First-principles data

zinc-blende SiC, (110)-oriented surface, H-terminated 6.2 Å slab / r²SCAN / computed bandgap energy: 2.88 eV [observed: bulk SiC (3C, F-43m): band gap = 2.2 eV (298 K)]